DFT results

formula; space group; case; experimental value; method; remark; net magnetic moment [μB/atom]
Ba4CoF16Mg3; Cm; -; -; DFT-r2SCAN; -; 0.1
Co2PCl; R3m; -; -; DFT (LDA); doubtful: it relaxed to a cell whose proportions differ from the given one's by over 8%; 0.3
BaMn4O8Sr; Immm; -; -; PBE+U; -; 0.0
MnNi4PdPt2; Pmm2; -; -; TPSS; -; 0.9
AsMnPt; P4_2/mmc; in the unit cell of MnPtSb; -; DFT-r2SCAN; -; 1.6
CdNi3O4; C2/m; +1.5% shear deformation between [100] and [001]; -; DFT-PBEsol; -; 0.0
diiron phosphide (Fe2P); Fm-3m; in the unit cell of Ir2P; unstrained Fe2P (hexagonal, P-62m): saturation moment per atom = 0.98 μB; DFT-PBEsol; -; 0.9
ReS4Ta; P-6m2; -; -; PBE+D3(BJ); -; 0.0
InTe4V; P-6m2; spin-polarized, FM; -; PBE+D3(BJ); -; 0.2
CrPSe4; -; sheet, +1.5% biaxial strain in its plane; -; DFT-HSE06; -; 0.5
Co; Fm-3m; -; saturation moment per atom = 1.7 μB (fcc, bulk phase value); DFT-r2SCAN; -; 1.9
MnSiN2; Pna21; -; -; mBJ; -; 0.0